Calculated properties

YbCsF3 (Pm-3m) by PBEsol (remark: doubtful: two programs disagree under PBEsol) => energy of formation -3.7 eV per atom
CrLiNaO4 (I-4) by r2SCAN => energy of formation -2.0 eV per atom
GaIn3TeSe2S (Cm), Cm ordered phase, 50% dissimilar pairs by rev-vdW-DF2 => energy of formation -0.5 eV per atom
ZnCaGe2O6 (R-3) by r2SCAN => energy of formation -2.1 eV per atom